Calculated properties

At the ωB97M-V//ωB97X-D3(BJ) level, the gas-phase dissociation AlHMeCl⁻ → AlHMe⁻ + Cl (remark: not checked against measurements) shows a fragmentation energy at 0 K of 4.65 eV. According to LAK on r2SCAN geometries, an O vacancy (charge +1; the missing O was bonded to 1 In and 3 Zn; nearest metals In at 1.9 Å, Zn at 2.0 Å, Zn at 2.1 Å, Zn at 2.3 Å and Zn at 3.4 Å) in amorphous indium zinc oxide with an atomic In:Zn ratio of 1:3 (remark: not checked against measurements; a learned potential made the glass; it may ionize in a larger cell; this form is never the stable one in HSE06) has an rms EPR linewidth ΔB_rms (whole pattern, In, Ga and H hyperfine structure) of 337.4 mT, an rms width of the whole ESR spectrum from In, Ga and H hyperfine coupling with the dominant nucleus omitted of 13.5 mT and a spin participation ratio (as a fraction of a cell of about 150 atoms) of 0.057.